Calculated properties

Within r2SCAN+rVV10, C4H2OS4 in P21/c is found to have an electron density of states mass of 8.8 m_e, an effective density of conduction states at 300 K of 6.6e+20 per cm³, a distance to the next conduction band of 0.00 eV, a hole mass of 4.7 m_e, a hole density of states mass of 5.5 m_e and an effective density of valence states at 300 K of 3.2e+20 per cm³.

Within r2SCAN with spin–orbit coupling, SnAl2Cl8 in C2/c is found to have a valence spin splitting of 0.00 meV, a valence spin splitting coefficient α of 0.00 eV Å, a conduction spin splitting of 0.00 meV and a conduction spin splitting coefficient α of 0.00 eV Å.

Within r2SCAN+rVV10, La2YBi2 in P4/mbm is found to have a bulk modulus of 54 GPa.

AuCs6I2Br3 in C2/m was studied in r2SCAN+rVV10, where its electron mass (along c) equals 0.52 m_e, its electron mass (along b) equals 0.57 m_e and its electron mass (normal to the bc plane) equals 23 m_e.

Within r²SCAN, Mn2SrAsP in I4mm is found to have a Curie Weiss temperature of -3030 K.

Within r²SCAN, VLi4Te3O12 in P2 is found to have an electrons per atom (filled shells, V 3d) of 2.9, a band centre from the valence band top (filled shells, V 3d) of -3.56 eV, an electrons per atom (filled shells, Te 5s) of 1.0, a band centre from the valence band top (filled shells, Te 5s) of -10.25 eV, an electrons per atom (filled shells, Te 5p) of 1.4 and a band centre from the valence band top (filled shells, Te 5p) of -6.54 eV.

LiZnPdF6 in P42nm was studied in r²SCAN, where its magnetic moment equals 0.11 μB per atom.

GaV2Ta in P4/mmm was studied in r²SCAN, where its states at the Fermi level per eV per atom of its element (Ta 5d) equals 0.45, its states at the Fermi level per eV per atom of its element (V 3d) equals 0.65, its states at the Fermi level per eV per atom of its element (Ga 4s) equals 0.022 and its states at the Fermi level per eV per atom of its element (Ga 4p) equals 0.11.